DFT results

Within MACE-MPA-0 (machine-learned potential), V3Co4Ge2Si2 (space group #71) is found to have an enthalpy of formation of -0.36 eV/atom.
lead tin zinc selenide (PbSn2ZnSe4) (space group #10) was studied in DFT (r2SCAN), where its enthalpy of formation equals -0.44 eV/atom.
intermetallic Fe6PtNi2 (space group #164) was studied in DFT (PBEsol), where its enthalpy of formation equals 0.09 eV/atom.
C4H12F4O2S2Sn2 (space group #2) was studied in SevenNet-0+D3(BJ) (machine-learned potential), where its enthalpy of formation equals -0.82 eV/atom.
ZnS (space group P63/mmc) was studied in MACE-MPA-0 (machine-learned potential) (remark: doubtful: it relaxed to a cell whose proportions differ from the given one's by over 8%), where its enthalpy of formation equals -0.57 eV/atom. Experiment gives ZnS (cubic, F-43m) a formation enthalpy of -205.2 kJ/mol, or -1.063 eV/atom (298 K).
Within PET-OMAD-S (machine-learned potential), Ga5Al2As4Bi3 (space group R3m) is found to have an enthalpy of formation of -0.10 eV/atom.
lead manganese chloride (PbMn2Cl6) (space group #162) was studied in DFT (r2SCAN), where its enthalpy of formation equals -1.53 eV/atom.
Within DFT (r2SCAN), intermetallic CaPdAgSn2 (space group #119) is found to have an enthalpy of formation of -0.46 eV/atom.
B4P3As (space group #156) was studied in DFT (PBEsol), where its enthalpy of formation equals -0.31 eV/atom.
calcium titanium nitride (CaTiN2) (space group #141) was studied in RPA@r2SCAN, where its enthalpy of formation equals -1.26 eV/atom.
Ag2SnS2Te (space group #44) was studied in DFT (r2SCAN), where its enthalpy of formation equals -0.27 eV/atom.
Be3ZnSTe3 (space group R3m) was studied in PET-OMat-S (machine-learned potential), where its enthalpy of formation equals -0.48 eV/atom.
intermetallic Hf2RuAl3 (space group #194) was studied in MACE-MPA-0 (machine-learned potential), where its enthalpy of formation equals -0.60 eV/atom.
chromium silicide (CrSi) (space group #19) was studied in DFT (r2SCAN), where its enthalpy of formation equals -0.10 eV/atom. As measured, CrSi (P213) has a formation enthalpy of -0.276 eV/atom (298 K, Knudsen effusion mass spectrometry).
rubidium gold arsenide (RbAu2As) (space group #63) was studied in PET-MAD-S 1.6+D3(BJ) (machine-learned potential), where its enthalpy of formation equals -0.37 eV/atom.
Within hybrid DFT (HSE06), Ta5Rh4Co (space group P4/mmm) (remark: doubtful: it includes the strain energy of another functional's geometry) is found to have an enthalpy of formation of -0.45 eV/atom.
Within DFT (LDA), gold nickel sulfide (AuNiS2) (space group #13) (remark: doubtful: it includes the strain energy of another functional's geometry) is found to have an enthalpy of formation of -0.32 eV/atom.
Within DFT (r2SCAN), chromium nickel arsenide (CrNi3As2) (space group #72) is found to have an enthalpy of formation of -0.13 eV/atom.
Within DFT (PBEsol), SrHgS2O8 (space group #148) is found to have an enthalpy of formation of -1.71 eV/atom.
Within r2SCAN-L, BaRu2SbP (space group #107) is found to have an enthalpy of formation of -0.74 eV/atom.
Within DFT (PBEsol), MgGeS2 (space group #123) is found to have an enthalpy of formation of -0.87 eV/atom.
LiGe2P3 (space group #9) was studied in DFT (LDA), where its enthalpy of formation equals -0.14 eV/atom.
SbAl4N2As3 (space group #119) was studied in PET-MAD-S 1.6 (machine-learned potential), where its enthalpy of formation equals -0.44 eV/atom.
Within r2SCAN+D3(BJ), TeAsI (space group C2/m) is found to have an enthalpy of formation of -0.24 eV/atom.